crystal  system  theory  result
niobium–thallium neutral-atom pair in isolation  lowest electronic state found  scalar-relativistic r2SCAN  HOMO energy at 0.8 Å -4.40 eV; HOMO energy at 0.9 Å -4.30 eV; HOMO energy at 1 Å -3.76 eV; HOMO energy at 1.1 Å -3.72 eV; HOMO energy at 1.2 Å -3.74 eV; HOMO energy at 1.3 Å -4.42 eV
nickel–lanthanum neutral-atom pair in isolation  lowest electronic state found  scalar-relativistic r2SCAN  HOMO energy at 0.3 Å -3.14 eV; HOMO energy at 0.35 Å -3.23 eV; HOMO energy at 0.4 Å -2.49 eV; HOMO energy at 0.45 Å -3.28 eV; HOMO energy at 0.5 Å -3.52 eV; HOMO energy at 0.6 Å -1.83 eV
barium–lead neutral-atom pair in isolation  lowest electronic state found  scalar-relativistic r2SCAN  HOMO energy at 2.6 Å -2.89 eV; HOMO energy at 2.8 Å -2.65 eV
pair of neutral S atoms in vacuum  lowest electronic state found  scalar-relativistic r2SCAN  HOMO energy at 1.6 Å -5.26 eV; HOMO energy at 1.8 Å -5.91 eV
lithium–manganese neutral-atom pair in isolation  lowest electronic state found  scalar-relativistic r2SCAN  HOMO energy at 0.7 Å -4.60 eV; HOMO energy at 0.8 Å -4.70 eV; HOMO energy at 0.9 Å -4.82 eV; HOMO energy at 1 Å -4.37 eV; HOMO energy at 1.1 Å -4.26 eV; HOMO energy at 1.2 Å -4.21 eV
tungsten–mercury neutral-atom pair in isolation  lowest electronic state found  scalar-relativistic r2SCAN  HOMO energy at 2.8 Å -4.32 eV
antimony–rhenium neutral-atom pair in isolation  lowest electronic state found  scalar-relativistic r2SCAN  HOMO energy at 0.4 Å -5.39 eV; HOMO energy at 0.45 Å -5.15 eV; HOMO energy at 0.5 Å -5.09 eV; HOMO energy at 0.6 Å -5.55 eV; HOMO energy at 0.7 Å -5.18 eV; HOMO energy at 0.8 Å -5.14 eV
molybdenum–tellurium neutral-atom pair in isolation  lowest electronic state found  scalar-relativistic r2SCAN  HOMO energy at 0.35 Å -5.36 eV; HOMO energy at 0.4 Å -4.61 eV; HOMO energy at 0.45 Å -4.75 eV; HOMO energy at 0.5 Å -4.69 eV; HOMO energy at 0.6 Å -4.00 eV; HOMO energy at 0.7 Å -4.03 eV
boron–fluorine neutral-atom pair in isolation  lowest electronic state found  scalar-relativistic r2SCAN  HOMO energy at 0.25 Å -3.61 eV; HOMO energy at 0.3 Å -3.55 eV; HOMO energy at 0.35 Å -3.45 eV; HOMO energy at 0.4 Å -2.58 eV; HOMO energy at 0.45 Å -3.26 eV; HOMO energy at 0.5 Å -5.46 eV
aluminum–mercury neutral-atom pair in isolation  lowest electronic state found  scalar-relativistic r2SCAN  HOMO energy at 0.6 Å -6.81 eV; HOMO energy at 0.7 Å -6.64 eV; HOMO energy at 0.8 Å -5.87 eV; HOMO energy at 0.9 Å -5.33 eV; HOMO energy at 1 Å -5.82 eV; HOMO energy at 1.1 Å -5.32 eV
iron–silver neutral-atom pair in isolation  lowest electronic state found  scalar-relativistic r2SCAN  HOMO energy at 2.2 Å -3.51 eV
sodium–mercury neutral-atom pair in isolation  lowest electronic state found  scalar-relativistic r2SCAN  HOMO energy at 2 Å -2.81 eV; HOMO energy at 2.2 Å -2.85 eV; HOMO energy at 2.4 Å -2.89 eV; HOMO energy at 2.6 Å -2.94 eV; HOMO energy at 2.8 Å -2.98 eV; HOMO energy at 3 Å -3.03 eV
an isolated pair of neutral Ba and La atoms  lowest electronic state found  scalar-relativistic r2SCAN  HOMO energy at 0.8 Å -4.70 eV; HOMO energy at 0.9 Å -4.04 eV; HOMO energy at 1 Å -2.89 eV; HOMO energy at 1.1 Å -2.54 eV; HOMO energy at 1.2 Å -2.67 eV; HOMO energy at 1.3 Å -2.97 eV
rubidium–osmium neutral-atom pair in isolation  lowest electronic state found  scalar-relativistic r2SCAN  HOMO energy at 2.4 Å -3.76 eV; HOMO energy at 2.6 Å -3.38 eV
neon–cadmium neutral-atom pair in isolation  lowest electronic state found  scalar-relativistic r2SCAN  HOMO energy at 0.2 Å -5.65 eV; HOMO energy at 0.25 Å -5.47 eV; HOMO energy at 0.3 Å -5.38 eV; HOMO energy at 0.35 Å -5.29 eV; HOMO energy at 0.4 Å -4.76 eV; HOMO energy at 0.45 Å -4.79 eV
neon–yttrium neutral-atom pair in isolation  lowest electronic state found  scalar-relativistic r2SCAN  HOMO energy at 0.5 Å -4.00 eV; HOMO energy at 0.6 Å -2.36 eV; HOMO energy at 0.7 Å -3.04 eV; HOMO energy at 0.8 Å -3.09 eV; HOMO energy at 0.9 Å -2.66 eV; HOMO energy at 1 Å -3.57 eV
lithium–hafnium neutral-atom pair in isolation  lowest electronic state found  scalar-relativistic r2SCAN  HOMO energy at 0.4 Å -4.91 eV; HOMO energy at 0.45 Å -4.67 eV; HOMO energy at 0.5 Å -4.53 eV; HOMO energy at 0.6 Å -4.28 eV; HOMO energy at 0.7 Å -4.11 eV; HOMO energy at 0.8 Å -4.02 eV
oxygen–indium neutral-atom pair in isolation  lowest electronic state found  scalar-relativistic r2SCAN  HOMO energy at 0.5 Å -2.09 eV; HOMO energy at 0.6 Å -3.25 eV; HOMO energy at 0.7 Å -1.83 eV; HOMO energy at 0.8 Å -2.02 eV; HOMO energy at 0.9 Å -2.12 eV; HOMO energy at 1 Å -1.92 eV
an isolated pair of neutral Be and As atoms  lowest electronic state found  scalar-relativistic r2SCAN  HOMO energy at 1.4 Å -5.94 eV; HOMO energy at 1.5 Å -5.65 eV; HOMO energy at 1.6 Å -5.40 eV; HOMO energy at 1.8 Å -5.04 eV; HOMO energy at 2 Å -4.70 eV
beryllium–thallium neutral-atom pair in isolation  lowest electronic state found  scalar-relativistic r2SCAN  HOMO energy at 1 Å -5.34 eV; HOMO energy at 1.1 Å -5.29 eV; HOMO energy at 1.2 Å -5.22 eV; HOMO energy at 1.3 Å -5.13 eV; HOMO energy at 1.4 Å -5.03 eV; HOMO energy at 1.5 Å -4.91 eV
tungsten–iridium neutral-atom pair in isolation  lowest electronic state found  scalar-relativistic r2SCAN  HOMO energy at 0.45 Å -3.62 eV; HOMO energy at 0.5 Å -2.98 eV; HOMO energy at 0.6 Å -4.07 eV; HOMO energy at 0.7 Å -4.49 eV; HOMO energy at 0.8 Å -4.67 eV; HOMO energy at 0.9 Å -4.74 eV
neon–platinum neutral-atom pair in isolation  lowest electronic state found  scalar-relativistic r2SCAN  HOMO energy at 2 Å -5.11 eV; HOMO energy at 2.2 Å -5.14 eV; HOMO energy at 2.4 Å -5.18 eV; HOMO energy at 2.6 Å -5.22 eV; HOMO energy at 2.8 Å -5.25 eV
an isolated pair of neutral Nb and Pt atoms  lowest electronic state found  scalar-relativistic r2SCAN  HOMO energy at 0.8 Å -4.16 eV; HOMO energy at 0.9 Å -4.16 eV; HOMO energy at 1 Å -3.33 eV; HOMO energy at 1.1 Å -3.88 eV; HOMO energy at 1.2 Å -3.87 eV; HOMO energy at 1.3 Å -3.34 eV
iron–yttrium neutral-atom pair in isolation  lowest electronic state found  scalar-relativistic r2SCAN  HOMO energy at 1.2 Å -2.89 eV; HOMO energy at 1.3 Å -2.95 eV; HOMO energy at 1.4 Å -3.05 eV; HOMO energy at 1.5 Å -3.20 eV; HOMO energy at 1.6 Å -3.23 eV; HOMO energy at 1.8 Å -3.64 eV
nitrogen–chlorine neutral-atom pair in isolation  lowest electronic state found  scalar-relativistic r2SCAN  HOMO energy at 0.35 Å -5.06 eV; HOMO energy at 0.4 Å -4.93 eV; HOMO energy at 0.45 Å -4.75 eV; HOMO energy at 0.5 Å -4.56 eV; HOMO energy at 0.6 Å -3.93 eV; HOMO energy at 0.7 Å -5.11 eV
indium–mercury neutral-atom pair in isolation  lowest electronic state found  scalar-relativistic r2SCAN  HOMO energy at 0.4 Å -3.11 eV; HOMO energy at 0.45 Å -6.03 eV; HOMO energy at 0.5 Å -4.97 eV; HOMO energy at 0.6 Å -2.53 eV; HOMO energy at 0.7 Å -3.23 eV; HOMO energy at 0.8 Å -4.34 eV
an isolated pair of neutral B and Sr atoms  lowest electronic state found  scalar-relativistic r2SCAN  HOMO energy at 0.125 Å -3.85 eV; HOMO energy at 0.15 Å -3.80 eV; HOMO energy at 0.2 Å -3.77 eV; HOMO energy at 0.25 Å -3.75 eV; HOMO energy at 0.3 Å -3.54 eV; HOMO energy at 0.35 Å -3.51 eV
silicon–zinc neutral-atom pair in isolation  lowest electronic state found  scalar-relativistic r2SCAN  HOMO energy at 1.1 Å -5.61 eV; HOMO energy at 1.2 Å -5.71 eV; HOMO energy at 1.3 Å -5.80 eV; HOMO energy at 1.4 Å -5.89 eV; HOMO energy at 1.5 Å -5.80 eV; HOMO energy at 1.6 Å -5.62 eV
an isolated pair of neutral P and Cu atoms  lowest electronic state found  scalar-relativistic r2SCAN  HOMO energy at 0.2 Å -4.08 eV; HOMO energy at 0.25 Å -4.75 eV; HOMO energy at 0.3 Å -4.25 eV; HOMO energy at 0.35 Å -3.49 eV; HOMO energy at 0.4 Å -6.41 eV; HOMO energy at 0.45 Å -6.34 eV
an isolated pair of neutral B and W atoms  lowest electronic state found  scalar-relativistic r2SCAN  HOMO energy at 0.15 Å -5.41 eV; HOMO energy at 0.2 Å -4.95 eV; HOMO energy at 0.25 Å -6.19 eV; HOMO energy at 0.3 Å -6.23 eV; HOMO energy at 0.35 Å -5.35 eV; HOMO energy at 0.4 Å -4.50 eV
an isolated pair of neutral V and Mn atoms  lowest electronic state found  scalar-relativistic r2SCAN  HOMO energy at 1.1 Å -3.93 eV; HOMO energy at 1.2 Å -3.98 eV; HOMO energy at 1.3 Å -4.07 eV; HOMO energy at 1.4 Å -4.21 eV; HOMO energy at 1.5 Å -4.38 eV; HOMO energy at 1.6 Å -4.23 eV
vanadium–rubidium neutral-atom pair in isolation  lowest electronic state found  scalar-relativistic r2SCAN  HOMO energy at 1.2 Å -4.20 eV; HOMO energy at 1.3 Å -3.78 eV; HOMO energy at 1.4 Å -3.34 eV; HOMO energy at 1.5 Å -3.07 eV; HOMO energy at 1.6 Å -2.94 eV; HOMO energy at 1.8 Å -2.90 eV